Crystal  Case  Functional  Remark  O 1s binding energy shift in the initial-state approximation, relative to the O mean in the pristine film [eV]  Initial-state contribution to the O 1s binding energy shift, referenced to the same atom with no defect present [eV]
amorphous InGaZnO4 cooled from the melt at 270 K/ps  O atom (bonded to 2 In and 1 Ga; 2.50 Å from the defect) at an O vacancy holding two H (charge +2; as one H on metal and a hydroxyl; the missing O was bonded to 2 In and 2 Ga; nearest metals Ga at 1.8 Å, In at 2.0 Å, Ga at 2.4 Å, In at 2.6 Å and In at 3.7 Å)  r2SCAN  not checked against measurements; a learned potential made the glass; without the cell's charged background, about 0.2 eV higher per unit of positive charge; with the core hole its sign may differ  -0.18  0.18